Simulation summary

PBEsol, with HSE06's band energies predicts that AgCd2AlSe4 [I-42m] has a μ(m*$_{DOS}$/m$_{0}$)^(3/2) for holes of 61 cm²/(V s) and an in-plane hole mobility (ab plane of a tetragonal, trigonal or hexagonal crystal) of 27 cm²/(V s).
PBEsol, with HSE06's band energies predicts that MgCdSn2P4 [I-4] has a μ(m*$_{DOS}$/m$_{0}$)^(3/2) for holes of 90 cm²/(V s) and an in-plane hole mobility (ab plane of a tetragonal, trigonal or hexagonal crystal) of 150 cm²/(V s).
PBEsol, with HSE06's band energies predicts that chalcopyrite MgSnP$_{2}$ has a μ(m*$_{DOS}$/m$_{0}$)^(3/2) for holes of 75 cm²/(V s) and an in-plane hole mobility (ab plane of a tetragonal, trigonal or hexagonal crystal) of 120 cm²/(V s).